First-principles data

r2SCAN with semicore states run on amorphous InGaZnO4 of low density (5.53 g/cm³), In atom (bonded to 6 O at 2.05 to 2.32 Å), defect-free, quenched sample 3 (remark: such values missed their lab check, which had only other elements; a learned potential made the glass) finished: quadrupole coupling C_Q of ¹¹⁵In = 245 MHz
HSE06 on r2SCAN geometries run on amorphous phase of In-Ga-Zn-O with 3:1:2 cation stoichiometry, In atom (bonded to 5 O; 2.86 Å from the defect) at interstitial H (charge +1; as a hydroxyl; nearest metals Zn at 2.3 Å, Zn at 2.3 Å, In at 2.6 Å, In at 2.9 Å and In at 3.0 Å) (remark: such values missed their lab check, which had only other elements; a learned potential made the glass) finished: quadrupole coupling C_Q of ¹¹⁵In = -253 MHz
HSE06 on r2SCAN geometries run on amorphous In-Ga-Zn oxide (In:Ga:Zn = 3:1:1), In atom (bonded to 5 O; 3.55 Å from the defect) at an O vacancy holding two H (charge 0; as two H on metals; the missing O was bonded to 2 In and 2 Zn; nearest metals Zn at 1.9 Å, In at 2.2 Å, Zn at 2.5 Å, In at 2.5 Å and Zn at 3.0 Å) (remark: such values missed their lab check, which had only other elements; a learned potential made the glass) finished: quadrupole coupling C_Q of ¹¹⁵In = 152 MHz
r2SCAN run on amorphous phase of In-Ga-Zn-O with 5:1:3 cation stoichiometry, In atom (bonded to 5 O at 2.06 to 2.31 Å), melt-quench model no. 3, without defects (remark: such values missed their lab check, which had only other elements; a learned potential made the glass) finished: quadrupole coupling C_Q of ¹¹⁵In = 329 MHz, field-gradient asymmetry η = 0.27
LAK on r2SCAN geometries run on amorphous phase of In-Ga-Zn-O with 3:2:1 cation stoichiometry, In atom (bonded to 6 O; 2.71 Å from the defect) at an O vacancy holding two H (charge +2; as one H on metal and a hydroxyl; the missing O was bonded to 2 In and 1 Zn; nearest metals In at 1.9 Å, Zn at 2.3 Å, In at 2.6 Å, Ga at 2.9 Å and Ga at 3.3 Å) (remark: such values missed their lab check, which had only other elements; a learned potential made the glass) finished: quadrupole coupling C_Q of ¹¹⁵In = -297 MHz
LAK on r2SCAN geometries run on a-InGaO (In:Ga = 3:1), In atom (bonded to 6 O; 3.36 Å from the defect) at interstitial H (charge -1; as H on metal; nearest metals In at 1.9 Å, In at 2.0 Å, Ga at 2.8 Å, Ga at 3.2 Å and In at 3.4 Å) (remark: such values missed their lab check, which had only other elements; a learned potential made the glass; usually not the lowest form at this charge) finished: quadrupole coupling C_Q of ¹¹⁵In = 157 MHz
HSE06 on r2SCAN geometries run on a-In2O3, In atom (bonded to 4 O; 2.96 Å from the defect) at an O vacancy (charge +2; the missing O was bonded to 4 In; nearest metals In at 2.1 Å, In at 2.2 Å, In at 2.9 Å, In at 3.0 Å and In at 3.9 Å) (remark: such values missed their lab check, which had only other elements; a learned potential made the glass) finished: quadrupole coupling C_Q of ¹¹⁵In = -312 MHz
HSE06 on r2SCAN geometries run on amorphous In-Ga-Zn oxide (In:Ga:Zn = 2:1:1), In atom (bonded to 5 O; to 6 O without the defect; 2.41 Å from the defect) at an O vacancy (charge +2; the missing O was bonded to 2 In and 1 Zn; nearest metals In at 2.2 Å, Zn at 2.4 Å, In at 2.4 Å, In at 3.1 Å and Zn at 3.2 Å) (remark: such values missed their lab check, which had only other elements; a learned potential made the glass) finished: quadrupole coupling C_Q of ¹¹⁵In = -169 MHz